Simulation summary

hexagonal GaTe in P6₃/mmc, #194, ultrathin sheet, 2 layers by rev-vdW-DF2 → ⟨dNN⟩ 2.571 Å, vertical height h between the lowest and highest atoms 13.46 Å, average spacing between neighboring layers 8.446 Å
ordered Sc₀.₅Al₀.₅N in P3m1, #156, (112̄0)-oriented surface, 5.0 Å film by GGA-PBE → ⟨dNN⟩ 1.901 Å, extent of the slab's atomic coordinates along the surface normal 3.479 Å, shortest interatomic distance 1.822 Å
L11 PtCo, (101̄0)-oriented surface, 6.2 Å film by GGA-PBEsol → workfunction 5.43 eV
TiNbSi4 in F222 by PET-OMat-S (machine-learned potential) → ΔHf -0.55 eV atom⁻¹
W, (111)-oriented film, about 7 Å thick, with Fe for the outermost W by LDA → net spin moment 0.52 μB per atom
SnSiO4 in I-4, (100) surface, 5.3 Å film by GGA-PBEsol → calculated lowest direct band-gap energy E_dir 2.588 eV
titanium oxide TiO₂, (110)-oriented film, about 8 Å thick by GGA-PBEsol → cell length a 5.335 Å, b-axis length 5.470 Å, ⟨dNN⟩ 1.825 Å, vertical height h between the lowest and highest atoms 6.990 Å
tin platinum sulfide SnPtS₄ in P2/m, #10, As_S (next to 1 Pt and 2 Sn), under -2.25% of biaxial strain in the (001) plane ({10-10} on the underlying hexagonal axes), 12.5% As by PBE+D3(BJ) → cell length a 5.181 Å, b-axis length 3.547 Å, lattice parameter c 6.419 Å, average bond length at the dopant site (3 nearest neighbors) 2.646 Å, relative change in volume per atom 1.628 %
scandium palladium platinum antimonide Sc₄PdPt₃Sb₄ in P4̄3m, #215 by r²SCAN → CBM effective mass 0.95 m_0
3C-Ag, Mn_Ag, 1 in 27 by GGA-PBE → net spin magnetization integrated over the cell 4.774 μB, largest single-site spin moment (m_max) 4.213 μB
niobium tungsten silicide NbWSi₄ in Cmmm, #65, (100)-oriented surface, 4.6 Å film by r²SCAN (remark: doubtful: it includes the strain energy of another functional's geometry) → surface energy per unit area 2.10 J m-2
GeAsSe in Pnna, #52 by revPBE+D3(BJ) → calculated electronic band gap 1.62 eV